Calculated properties

An In atom (bonded to 5 O at 2.09 to 2.29 Å; 3.7 Å from the defect's centre; 0.4 Å into the amorphous InGaZnO4 from the interface) at an O vacancy with added H (charge +1; 2.8 Å into the amorphous SiO2 from the interface) in a stack of amorphous InGaZnO4 capped with amorphous SiO2 (model no. 2) was studied in r2SCAN ΔSCF on HSE06 geometries (remark: atoms' shifts narrowly missed their lab check; one small model of the interface; atoms move off their sites), where its EB − ⟨EB⟩ for In 3d (average taken inside the amorphous InGaZnO4 without the defect) equals 0.98 eV.
Within HSE06 ΔSCF on r2SCAN geometries, an In atom (with a share of the trapped electrons; neighbours O at 2.12, 2.31, 2.34, 2.37 and 2.48 Å; nearest metal In at 2.98 Å; 1.89 Å from the defect) at an O vacancy (charge 0; the missing O was bonded to 3 In; nearest metals In at 1.7 Å, In at 1.9 Å, In at 2.6 Å, Ga at 3.4 Å and Ga at 3.5 Å) in indium gallium oxide (amorphous, 1 In per 1 Ga) (remark: not checked against measurements; a learned potential made the glass) is found to have an In 3d core-level shift (CLS) from the mean In binding energy in the pristine film of -0.16 eV.
Within HSE06 ΔSCF on r2SCAN geometries, an In atom (neighbours O at 2.12, 2.13, 2.13, 2.19, 2.25 and 2.28 Å; nearest metal In at 3.19 Å) in indium gallium oxide (amorphous, 3 In per 1 Ga) (quenched sample no. 3, free of defects) (remark: not checked against measurements; a learned potential made the glass) is found to have an In 3d core-level shift (CLS) from the mean In binding energy in the pristine film of -0.33 eV.
Within r2SCAN ΔSCF, an In atom (neighbours O at 2.09, 2.10, 2.15, 2.17 and 2.27 Å; H at 2.13 Å; nearest metal Ga at 3.02 Å; 2.13 Å from the defect) at interstitial H (charge -1; as H on metal; nearest metals In at 2.1 Å, In at 2.2 Å, In at 2.2 Å, In at 2.9 Å and Zn at 2.9 Å) in amorphous In-Ga-Zn-O (In:Ga:Zn = 5:1:6) (remark: not checked against measurements; a learned potential made the glass; usually not the lowest form at this charge; without the cell's charged background, about 0.2 eV higher per unit of positive charge) is found to have an In 3d core-level shift (CLS) from the mean In binding energy in the pristine film of -0.11 eV.
An In atom (neighbours O at 2.13, 2.19, 2.20, 2.24 and 2.26 Å; H at 1.89 Å; nearest metal Ga at 3.23 Å; 1.89 Å from the defect) at an O vacancy holding two H (charge +2; as one H on metal and a hydroxyl; the missing O was bonded to 2 In, 1 Ga and 1 Zn; nearest metals In at 2.1 Å, Zn at 2.2 Å, In at 2.2 Å, Ga at 2.4 Å and Ga at 3.7 Å) in amorphous In-Ga-Zn-O (In:Ga:Zn = 10:1:1) was studied in r2SCAN ΔSCF (remark: not checked against measurements; a learned potential made the glass; without the cell's charged background, about 0.2 eV higher per unit of positive charge), where its In 3d core-level shift (CLS) from the mean In binding energy in the pristine film equals 0.22 eV.
An In atom (with a share of the trapped electrons; neighbours O at 2.15, 2.25, 2.50 and 2.52 Å; nearest metal Zn at 2.70 Å; 2.47 Å from the defect) at an O vacancy holding one H (charge -1; as H on metal; the missing O was bonded to 1 In, 1 Ga and 1 Zn; nearest metals Zn at 1.6 Å, Ga at 2.0 Å, In at 2.5 Å, Ga at 3.2 Å and Zn at 3.7 Å) in amorphous InGaZnO4 of low density (4.75 g/cm³) was studied in HSE06 ΔSCF on r2SCAN geometries (remark: not checked against measurements; a learned potential made the glass; metals trap two of the electrons, and in HSE06 such forms are almost never as stable as charge +1; without the cell's charged background, about 0.2 eV higher per unit of positive charge), where its In 3d core-level shift (CLS) from the mean In binding energy in the pristine film equals -0.56 eV.
The nearest metal to an H on metal at interstitial H (charge -1) in amorphous In-Ga-Zn-O (In:Ga:Zn = 3:2:1) was studied in LAK ΔSCF on r2SCAN geometries (remark: not checked against measurements; a learned potential made the glass; without the cell's charged background, about 0.2 eV higher per unit of positive charge; some sites aren't minima in HSE06; most sites probably have a lower form), where its In 3d XPS binding-energy shift from the element's average in the defect-free film (mean over 4 In-occupied sites) equals -0.29 eV, its min. ΔBE(In 3d) (4 In sites, vs. mean In BE of the defect-free film) equals -0.47 eV and its In 3d core-level binding energy shift relative to the In average in the defect-free film (maximum over 4 sites where the atom is In) equals 0.07 eV.
Within r2SCAN ΔSCF, an In atom (neighbours O at 2.05, 2.05, 2.06 and 2.16 Å; nearest metal Zn at 3.24 Å; 3.5 Å from the defect) at an O vacancy (charge +2; the missing O was bonded to 2 In, 1 Ga and 1 Zn; nearest metals Zn at 2.0 Å, In at 2.2 Å, Ga at 2.3 Å, In at 2.6 Å and Zn at 3.1 Å) in amorphous In-Ga-Zn-O (In:Ga:Zn = 4:2:3) (remark: not checked against measurements; a learned potential made the glass; without the cell's charged background, about 0.2 eV higher per unit of positive charge) is found to have an In 3d core-level shift (CLS) from the mean In binding energy in the pristine film of 0.69 eV.
An In atom (with a share of the trapped electrons; neighbours O at 2.11, 2.17, 2.28, 2.28 and 2.46 Å; nearest metal Ga at 2.81 Å; 2.15 Å from the defect) at an O vacancy (charge 0; the missing O was bonded to 1 In and 3 Ga; nearest metals Ga at 1.3 Å, In at 2.2 Å, Ga at 2.4 Å, Ga at 3.0 Å and In at 3.5 Å) in indium gallium oxide (amorphous, 1 In per 5 Ga) was studied in HSE06 ΔSCF on r2SCAN geometries (remark: not checked against measurements; a learned potential made the glass), where its In 3d core-level shift (CLS) from the mean In binding energy in the pristine film equals -0.52 eV.
An In atom (with a share of the trapped electrons; neighbours O at 2.11, 2.22, 2.22, 2.37 and 2.39 Å; nearest metal Ga at 2.77 Å; 1.86 Å from the defect) at an O vacancy holding one H (charge -1; as H on metal; the missing O was bonded to 1 In and 2 Ga; nearest metals Ga at 1.4 Å, In at 1.9 Å, Ga at 2.1 Å, In at 3.4 Å and Ga at 3.5 Å) in amorphous In-Ga-Zn oxide (In:Ga:Zn = 1:4:1) was studied in LAK ΔSCF on r2SCAN geometries (remark: not checked against measurements; a learned potential made the glass; metals trap two of the electrons, and in HSE06 such forms are almost never as stable as charge +1; without the cell's charged background, about 0.2 eV higher per unit of positive charge), where its In 3d core-level shift (CLS) from the mean In binding energy in the pristine film equals -0.80 eV.
Within HSE06 ΔSCF on r2SCAN geometries, an In atom (neighbours O at 2.08, 2.16, 2.21, 2.21, 2.23 and 2.27 Å; nearest metal In at 3.23 Å) in In2O3 in the amorphous state (quenched sample no. 2, free of defects) (remark: not checked against measurements; a learned potential made the glass) is found to have an In 3d core-level shift (CLS) from the mean In binding energy in the pristine film of -0.09 eV.
An In atom (with a share of the trapped electrons; neighbours O at 2.19, 2.31, 2.38 and 2.46 Å; nearest metal Zn at 3.14 Å; 3.68 Å from the defect) at interstitial H (charge -1; as a hydroxyl; nearest metals In at 2.5 Å, Zn at 2.7 Å, In at 2.8 Å, In at 2.8 Å and In at 3.1 Å) in amorphous In-Ga-Zn-O (In:Ga:Zn = 2:1:3) was studied in r2SCAN ΔSCF (remark: not checked against measurements; a learned potential made the glass; it may ionize in a larger cell; metals trap two of the electrons, and in HSE06 such forms are almost never as stable as charge +1; includes a lasting rearrangement of the glass; without the cell's charged background, about 0.2 eV higher per unit of positive charge), where its In 3d core-level shift (CLS) from the mean In binding energy in the pristine film equals -0.65 eV.